cuprite cuprous oxide, Li(i) diffusion, 1+ charge state
functional: CCSD(T) embedded in RPA+
remark: this method missed its lab check
migration energy barrier for 3D percolation: 0.07 eV

HfRh4Zn2Si(100) surface (P4/mmm), top layer HfRh2Zn, then Rh2ZnSi
functional: DFT (r2SCAN)
workfunction: 4.5 eV

AgHg2GaS4(110) surface (I-42m), top layer half a layer of Hg, then S, from the bulk band edges
functional: DFT (r2SCAN)
E_vac − E_CBM: 5.5 eV

La2RhN3 (Immm), (101) surface, ending in La over N
functional: DFT (r2SCAN)
change in distance of the outermost La atoms from the slab midplane on relaxation: -0.18 angstrom

SrMg2Ag(001) surface (Cmcm), top layer Mg, then SrAg
functional: DFT (r2SCAN)
isotropic surface stress f (tensile positive): 0.1 N/m

FeCo3Al4 (P4/mmm), neutral vacant Al site, 2h position, fractional coordinates 0.5, 0.5, 0.14, under aluminum-rich conditions
functional: DFT (r2SCAN)
remark: ends as Co on Al's site beside a vacancy of Co
energy of formation: 2.9 eV

Ba2HfSe2S2 (I4/mmm), Cr at the Hf position
functional: r2SCAN+rVV10 with HSE06 band edges
remark: further charges may be stable
zero-phonon line (ZPL) for electron capture at q = 0: 1.06 eV
structural relaxation energy after a defect of charge 0 captures an electron: 0.25 eV
mean phonon energy Eph for capture of an electron by the 0 charge state: 24 meV
HR factor S, lower limit (e⁻ capture, charge state 0): 10.5
classical barrier for electron capture by multiphonon emission at a center of charge 0: 0.64 eV
emission maximum assuming radiative electron capture by a center of charge 0: 0.81 eV

ordered GeSe0.25S0.75(001) surface (P-1), top layer 2 Ge, then SeS
functional: r2SCAN+rVV10
change in distance of the outermost Ge atoms from the slab midplane on relaxation: -0.05 angstrom

Ba2VO4 (P21/c), (001) surface, ending in Ba over O
functional: r2SCAN+U
remark: The ionisation energy lies outside the usual range, so it may be wrong
change in distance of the outermost Ba atoms from the slab midplane on relaxation: -0.13 angstrom

SrCu2O3 (Cmmm), Sr migration by the vacancy mechanism, charge: 2, path: the easiest
functional: r2SCAN on a learned potential's paths
migration energy ΔEm: 2.46 eV

Mg2SnGeN4 (Pmn2_1), C at the N position, site multiplicity 4, Wyckoff letter b, coordinates 0.23, 0.82, 0.11
functional: r2SCAN with HSE06 band edges
remark: further charges may be stable
no. of unpaired e⁻ (charge +3): 0.00
no. of unpaired e⁻ (charge 0): 1
no. of unpaired e⁻ (charge -1): 0.00

monoclinic HfO2 (P21/c), Al on Hf's site next to In on Hf's site
functional: DFT (r2SCAN)
minimum computed energy of the pair at 4.54 Å relative to the pair at its shortest separation (total charge -2): 0.15 eV

Y2SiO5 (P21/c), Er on Y's site, site 4e at 0.03 0.13 0.23, in the growth that favours it most
functional: r2SCAN with HSE06 band edges
E_form at the VBM (q = 0): 0.14 eV

Ba0.5Ca0.5F2 (Pnma), random-alloy phase
functional: hybrid DFT (HSE06)
remark: The cell didn't keep the structure that is given, since its atoms lie 0.36 Å (rms) from their sites, so its values are those of a distorted form
calculated electronic band gap: 8.9 eV

C4H5ErN2O7S (P21/c)
functional: r2SCAN+rVV10
remark: 4f levels left out
energy per unit area required to peel a layer from the bulk: 56.0 meV/Å²
exfoliation energy E_exf: 53 meV/atom
rigid-layer exfoliation energy: 69.3 meV/Å²
single-layer ionisation potential: 4.49 eV
layer thickness z_max − z_min from atomic coordinates: 12.67 angstrom

Li2HfO3 (lithium hafnate) (C2/c), C at the O position, at (0.23, 0.42, 0.51), Wyckoff 8f
functional: r2SCAN with HSE06 band edges
remark: further charges may be stable
no. of unpaired e⁻ (charge +4): 0.00
no. of unpaired e⁻ (charge +2): 2
no. of unpaired e⁻ (charge 0): 2
no. of unpaired e⁻ (charge -1): 1
no. of unpaired e⁻ (charge -2): 0.00

CaF2 (calcium fluoride) (Fm-3m), Y at the Ca position paired with O at the F position
functional: hybrid DFT (HSE06)
complex binding energy ((O(F)-Y(Ca))^+ formed from O(F)^0 + Y(Ca)^+, energy cost of separating the pair): 0.08 eV
complex binding energy ((O(F)-Y(Ca))^0 formed from O(F)^- + Y(Ca)^+, energy cost of separating the pair): 1.12 eV

ordered zinc-blende In0.5Ga0.5As, C(i) diffusion, neutral charge state, unpaired electrons: 2
functional: hybrid DFT (HSE06)
remark: The search reached its limit of time before it had tried every likely hop, so a lower path is likelier than usual; In r2SCAN, with 0 unpaired electrons, a form that isn't compact lies up to 0.2 eV below the one that the barrier counts from; In r2SCAN, at the highest saddle, a mostly filled level lies 0.22 eV above the host's conduction edge, so with that method's gap the defect may not hold this charge there; In HSE06 the form with 0 unpaired electrons is 0.08 eV lower, and its own barrier is 0.68 eV
(0 0 1) in-plane migration barrier: 0.69 eV

Ca3WO6 (tricalcium tungstate) (R-3), vacant W site, position 3a, x/a = 0, y/b = 0, z/c = 0
functional: r2SCAN with HSE06 band edges
remark: further charges may be stable
triple donor level (3+/2+) above Ev: 0.79 eV
triple donor level (3+/2+) below Ec: 4.08 eV
double donor level (2+/+) above Ev: 1.64 eV
double donor level (2+/+) below Ec: 3.23 eV
donor level (+/0) above Ev: 1.85 eV
donor level (+/0) below Ec: 3.02 eV

CaNb2O4 (Pbcm), Cl at the O position, Wyckoff 4d, x = 0.49, y = 0.64, z = 0.25
functional: DD-RSH-CAM
remark: further charges may be stable
transition level (+/-) above Ev: 1.08 eV
transition level (+/-) below Ec: 1.17 eV

AlB2-type molybdenum diboride(0001) surface, top layer half a layer of Mo, then 2 B
functional: DFT (r2SCAN)
isotropic surface stress f (tensile positive): -4.1 N/m

Cu2FeSnSe4 (I-42m), (001) surface, ending in half a plane of Cu over 2 Se, from the bulk band edges
functional: hybrid DFT (HSE06)
valence band maximum below the vacuum level: 5.4 eV

LaScGe(101) surface (I4/mmm), top layer half a layer of Sc, then La
functional: DFT (r2SCAN)
surface energy γ: 1.3 J m⁻²

BiNiO3 (P21/m), neutral Ni vacancy, site 2d at 0.5 0 0.5, Ni-rich
functional: r2SCAN+U
ΔM_tot: 0.0 μB